Computed values

When the dissociation of adsorbed SiHCl into adsorbed SiH and adsorbed Cl on the Ru/Si-terminated (110) surface of CsCl-type RuSi is calculated with r2SCAN+rVV10//rev-vdW-DF2 (remark: the same calculation in rev-vdW-DF2 missed its lab check; the saddle has no imaginary mode on a rigid slab), the activation energy from the adsorbed reactant is 0.57 eV. When initially bare GaN(10-10) with 1.0 N per nm² removed and 3 Cl put in place of each (surface unit cell of 0.99 nm²) is calculated with r2SCAN+rVV10, the number of cleaved back bonds in the supercell is 0.0. We ran r2SCAN + Boltzmann transport with a constant mean free path on γ-MgAgSb (after r2SCAN structural relaxation) (remark: not checked against measurements; without dispersion, so weakly bound layers or chains may lie too far apart) and found that its transverse orbital magnetoresistance Δρ/ρ at Bλ = 100 T nm (averaged over three axes) is 2.2 %, its transverse orbital magnetoresistance Δρ/ρ at Bλ = 1000 T nm (averaged over three axes) is 88 %, its longitudinal orbital MR (three-axis average, field × mean free path = 100 T nm) is 1.6 % and its longitudinal orbital MR (three-axis average, field × mean free path = 1000 T nm) is 22 %. We ran RPBE on LiRuGa2 [Fm-3m, no. 225] (remark: not checked against measurements) and found that its ρ₀λ product (constant mean free path approximation) is 8.93 ×10⁻¹⁶ Ω m². When the dipolar dissociation (DD) channel e⁻ + ClF2 → F⁻ + [ClF]⁺ + e⁻ (gas phase) is calculated with ωB97M-V//ωB97X-D3(BJ) (remark: not checked against measurements), the 0 K thermochemical limit for the reaction is 9.91 eV. We ran GGA-PBEsol on an NbOI2-type monolayer of NbOI2 (at -4% biaxial strain, relaxed from a polar start) (remark: not checked against measurements; it has no polar well) and found that its lattice constant along the metal-oxygen chain axis is 3.705 Å, its lattice constant along the halogen-bridged axis is 7.168 Å, its geometric thickness (between the outermost planes of atomic centers) is 4.61 Å, its metal dimerization (long minus short metal-metal distance across the halogen bridges) is 1.151 Å, its 2D stress along the metal-oxygen chain axis (positive if tensile) is -9.63 N/m and its 2D stress along the halogen-bridged axis (positive if tensile) is -3.12 N/m. When W on Sn's site in rutile SnO2 [P42/mnm] (with the pure elements as reservoirs) is calculated with r2SCAN with HSE06 band edges (remark: not checked against measurements), the formation energy with the Fermi level at midgap is -2.87 eV and the preferred defect charge q with the electron chemical potential at mid-gap is 2 e. When a C interstitial in diamond cubic Si (chemical potentials referenced to the elemental phases) is calculated with rev-vdW-DF2 with HSE06 band edges (remark: a lower state may be missing; not checked against measurements), the formation energy with the Fermi level at midgap is 3.56 eV and the preferred defect charge q with the electron chemical potential at mid-gap is 0.00 e. We ran HSE06 on interstitial B in monoclinic HfO2 [P21/c] (charge +2, spin 1/2, about C1 symmetry, nucleus: B with 3 O at 1.44 to 1.48 Å and 3 Hf at 2.60 to 2.71 Å, part of the defect and with the most spin) (remark: this charge is never the stable one; the sign means little, as η is near 1) and found that its boron-11 quadrupole coupling constant (QCC) is -0.33 MHz and its nuclear quadrupole coupling asymmetry η is 0.95. We ran LAK + Boltzmann transport with a constant mean free path on ZrCoP [Pnma] (r2SCAN structure, axes b < a < c) (remark: not checked against measurements) and found that its transverse orbital magnetoresistance Δρ/ρ at Bλ = 100 T nm (averaged over three axes) is 3.3 %, its transverse orbital magnetoresistance Δρ/ρ at Bλ = 1000 T nm (averaged over three axes) is 120 %, its longitudinal orbital MR (three-axis average, field × mean free path = 100 T nm) is 0.75 % and its longitudinal orbital MR (three-axis average, field × mean free path = 1000 T nm) is 15 %. When a H interstitial in cubic ZnS (lowest-energy structure taken separately for each charge) is calculated with DD-r2SCAN (remark: not checked against measurements), the relaxation volume (charge state +1, electron reservoir at the VBM) is 13.7 Å³, the relaxation volume (charge state +1, electron reservoir at the CBM) is 23.6 Å³, the strain derivative of the defect formation energy, dE_f/dε, for biaxial tension in the (001) plane, q = +1, E_F at the VBM is -55 meV/%, the minimum ∂E_form/∂ε over orientations, uniaxial tension along [110] with lateral relaxation, charge state +1, Fermi level at E_v is -37 meV/% and the max ∂E_form/∂ε for [110] uniaxial stress, tension positive, maximum taken over orientations, charge state q = +1, ε_F = VBM is -19 meV/%. When h-ZrRuP (after r2SCAN structural relaxation) is calculated with PBEsol + Boltzmann transport with a constant mean free path (remark: the same calculation in r2SCAN missed its lab check; so anisotropic that a polycrystal's value can lie far from the mean), the apparent charge-carrier density from the modulus of the mean Hall constant at 295 K is 0.813 ×10²² cm⁻³ and the Hall mobility at 295 K normalized to a 1 nm mean free path is 4.97 cm²/(V s). We ran ωB97M-V//r2SCAN+rVV10 on the reaction Zn(N2H4)* + 2 Cl* → Zn vacancy + ZnCl2(N2H4)(g) at a top Zn atom (originally bonded to 4 Cl) on (100)-oriented δ-ZnCl2 surface (surface unit cell of 1.82 nm²) (remark: not checked against measurements) and found that its desorption energy of the volatile etch product is 2.37 eV. When Sb on Ga's site in zinc-blende GaAs [F-43m] is calculated with r²SCAN, the r_min(Sb–As), charge state q = 0 is 2.64 Å and the off-center displacement of Sb (charge state 0) is 0.75 Å. When gaseous MoCl4(OiPr) (name: tetrachloro(isopropoxo)molybdenum) is calculated with binary-encounter-Bethe (BEB) theory on Hartree-Fock orbitals with an ωB97M-V threshold (remark: not checked against measurements; its ionization threshold is unsure; Hartree-Fock's electronic state may differ from DFT's), the total electron ionization cross section at 70 eV is 24.3 Å², the total electron ionization cross section at 100 eV is 23.8 Å², the total electron ionization cross section at 200 eV is 19.0 Å², the total electron ionization cross section at 500 eV is 11.2 Å² and the total electron ionization cross section at 1000 eV is 6.80 Å². When gaseous GeEt4 (name: tetraethylgermane) is calculated with binary-encounter-Bethe (BEB) theory on Hartree-Fock orbitals with an ωB97M-V threshold (remark: not checked against measurements), the total electron ionization cross section at 70 eV is 26.3 Å², the total electron ionization cross section at 100 eV is 25.3 Å², the total electron ionization cross section at 200 eV is 19.7 Å², the total electron ionization cross section at 500 eV is 11.4 Å² and the total electron ionization cross section at 1000 eV is 6.85 Å². When the gas-phase reaction Zn(OEt)2 + HF → ZnF(OEt) + EtOH is calculated with transition-state theory on r2SCAN-D4//PBE0-D3(BJ) (remark: not checked against measurements; the saddle lies below the separated products; the reactants first form a complex; the barrier from the reactants' complex may be much higher), the log10(k′/s⁻¹), with k′ the pseudo-first-order rate constant at 100 Pa co-reactant and 400 °C is 6.8. We ran LDA on rutile-structured TiO2 ((101) film strained 50% of the way to the lattice of WO2, space group P1, the ideal rutile cell's axes, single domain at 0 K and fixed strain) (remark: the same calculation in r2SCAN+rVV10 missed its lab check; undoped rutile TiO2 comes out much too soft) and found that its mean static relative permittivity is 323, its out-of-plane static κ is 300, its ε_a(0) is 198, its ε_b(0) is 232 and its c-axis static κ is 540. We ran r2SCAN+rVV10 on Pca2₁ HfO2 with 18.8% Yb on cation sites, compensated by vacancies on 4.69% of O sites (stress-free, one Hf26Yb6O61 SQS, monodomain, 1 = long axis, 3 = polarization direction with fluorite as the nonpolar reference) (remark: not checked against measurements; the polar phase is strongly distorted; a more distorted form of the stress-free polar phase is lower) and found that its elastic modulus C11 is 325 GPa, its elastic modulus C22 is 417 GPa, its elastic modulus C33 is 406 GPa, its elastic modulus C23 is 138 GPa, its elastic modulus C13 is 102 GPa and its elastic modulus C12 is 135 GPa. When H2O adsorbed on a full inhibitor layer of butylamine (bound by BuNH2 → C4H10N* + ½ H2; 2.5 per nm²) on Ru (0001), bare (1.57 nm² surface unit cell) is calculated with transition-state theory on r2SCAN+rVV10 (remark: this method missed its lab check on layers' densities and losses), the Arrhenius parameter E_a of molecular desorption at 250 °C is 0.57 eV, the log10 of the pre-exponential for desorption of the adsorbed molecule without reaction, in s⁻¹, at 250 °C is 15.0, the log10 of the molecular desorption rate constant in s⁻¹ at 150 °C is 8.2, the log10 of the molecular desorption rate constant in s⁻¹ at 250 °C is 9.5, the log10 of the molecular desorption rate constant in s⁻¹ at 350 °C is 10.4 and the log10 of the molecular desorption rate constant in s⁻¹ at 450 °C is 11.0. When a Zn atom (bonded to 4 O; to 5 O without the defect; 2.10 Å from the defect) at an O vacancy holding two H (charge +2; as one H on metal and a hydroxyl; the missing O was bonded to 3 In and 1 Zn; nearest metals In at 2.0 Å, Zn at 2.1 Å, In at 2.3 Å, In at 2.7 Å and Ga at 3.1 Å) in amorphous In-Ga-Zn oxide (In:Ga:Zn = 4:2:3) is calculated with LAK on r2SCAN geometries (remark: such values missed their lab check; a learned potential made the glass), the zinc-67 quadrupolar coupling C_Q is -28.9 MHz. We ran r2SCAN+rVV10 on a nonpolar o-phase (Pbcn) Hf0.5Zr0.5O2 (100) film with 8 layers of metal ions and vacuum on both sides (clean slab, Hf and Zr on alternating planes, indexed to a 4.9 × 5.7 × 5.2 Å bulk cell) (remark: the same calculation in HSE06 missed its lab check; the k-mesh can miss a band edge) and found that its IP (bulk VBM, average of both sides) is 7.92 eV. We ran r²SCAN on an O atom (bonded to 2 In and 2 Ga; 3.52 Å from the defect) at an O vacancy (charge +2; the missing O was bonded to 2 In, 1 Ga and 1 Zn; nearest metals In at 2.3 Å, In at 2.3 Å, Zn at 2.5 Å, Ga at 2.9 Å and Ga at 3.2 Å) in am-InGaZnO4 (remark: such values missed their lab check; a learned potential made the glass; the sign means little, as η is near 1) and found that its ¹⁷O quadrupole coupling constant (C_Q) is 2.62 MHz and its asymmetry parameter of the nuclear quadrupole interaction is 0.93. We ran HSE06 on r2SCAN geometries on a Ga atom (bonded to 4 O; 2.93 Å from the defect) at an O vacancy (charge +2; the missing O was bonded to 1 In, 1 Ga and 2 Zn; nearest metals Zn at 2.0 Å, Zn at 2.3 Å, In at 2.6 Å, Ga at 2.9 Å and Ga at 3.2 Å) in amorphous mixed oxide of indium, gallium and zinc in the atomic proportions 5:1:3 (remark: such values missed their lab check; a learned potential made the glass; includes a lasting rearrangement of the glass) and found that its quadrupole interaction constant C_Q of the ⁷¹Ga nucleus is 18.8 MHz.